{"formula": "monoclinic V21C20H", "sg": "C2/m, monoclinic", "xc": "r²SCAN", "D_calc [g/cm³]": 5.83, "cohesive energy [eV atom⁻¹]": 6.57, "density of states at the Fermi level [per eV per atom]": 0.529}
{"formula": "Zr2O3", "sg": "P-3m1", "xc": "r²SCAN", "D_calc [g/cm³]": 6.79, "formation energy with respect to competing phases [meV/atom]": 277, "cohesive energy [eV atom⁻¹]": 7.11, "density of states at the Fermi level [per eV per atom]": 0.34}
{"formula": "monoclinic In1 Mo1 Nb1 O7", "sg": "P21/m, monoclinic", "xc": "r2SCAN+rVV10", "D_calc [g/cm³]": 5.16, "formation energy with respect to competing phases [meV/atom]": 121, "cohesive energy [eV atom⁻¹]": 5.79}
{"formula": "tetragonal In7 Sc5 Sn8", "sg": "P4/m, tetragonal", "xc": "r²SCAN", "D_calc [g/cm³]": 6.95, "formation energy with respect to competing phases [meV/atom]": 72, "cohesive energy [eV atom⁻¹]": 3.45, "density of states at the Fermi level [per eV per atom]": 0.45}